1. tetragonal Mo3Nb2Zr (space group P4/mmm), on the lattice of TiNb2Mo3: rev-vdW-DF2 density of states within about 0.2 eV of the Fermi level 0.916 states/eV per atom
2. orthorhombic CuRu4Ti3 (space group Pmmm): DFT-LDA density of states within about 0.2 eV of the Fermi level 0.690 states/eV per atom
3. VW (space group Fd-3m), -0.75% biaxial strain in the (111) plane: MS-PBEl density of states within about 0.2 eV of the Fermi level 0.893 states/eV per atom, mean Fermi velocity 5.129 10⁵ m/s
4. rhombohedral Cu5Ir (space group R32): r2SCAN+SOC density of states within about 0.2 eV of the Fermi level 0.480 states/eV per atom
5. orthorhombic Pt2Zr (space group Immm): HSE density of states within about 0.2 eV of the Fermi level 0.408 states/eV per atom, mean Fermi velocity 4.874 10⁵ m/s, shear modulus (Hill average) 57.98 GPa, Young's modulus (Hill average) 158.5 GPa, Poisson's ratio (Hill average) 0.367
6. orthorhombic Al3Ba (space group Pmmm): HSE density of states within about 0.2 eV of the Fermi level 0.259 states/eV per atom
7. Ag2Cu3Zn (space group P4/mmm): HISS+SOC density of states within about 0.2 eV of the Fermi level 0.238 states/eV per atom
8. hcp ruthenium metal, +3% uniaxial strain along [11-20]: HSE density of states within about 0.2 eV of the Fermi level 0.638 states/eV per atom, mean Fermi velocity 8.002 10⁵ m/s, energy relative to the unstrained cell 20.43 meV/atom, uniaxial stress, positive in tension 15.54 GPa
9. tetragonal WTa2Ti (space group P4/mmm): MS1 density of states within about 0.2 eV of the Fermi level 1.346 states/eV per atom, mean Fermi velocity 4.154 10⁵ m/s
10. PdSn2 (space group Fm-3m), +1.5% uniaxial strain along [001]: r²SCAN density of states within about 0.2 eV of the Fermi level 0.360 states/eV per atom, mean Fermi velocity 10.14 10⁵ m/s, energy relative to the unstrained cell 0.871 meV/atom, uniaxial stress, positive in tension 0.857 GPa
11. orthorhombic AlAg2BaS4 (space group I222): PBEsol+D3(BJ) density of states within about 0.2 eV of the Fermi level 0.374 states/eV per atom
12. Pb4CGe3 (space group P-4m2), -3% biaxial strain in the (001) plane: rev-vdW-DF2 density of states within about 0.2 eV of the Fermi level 0.231 states/eV per atom, energy relative to the unstrained cell 8.986 meV/atom, mean in-plane stress, positive in tension -1.731 GPa